First-principles data

TiAg2Al (P4/mmm, No. 123) / v2-sregTM / calculated band gap 0.00 eV
C12H12N2Te2 (P-1, No. 2), at 4 GPa / r2SCAN0 / calculated band gap 2.66 eV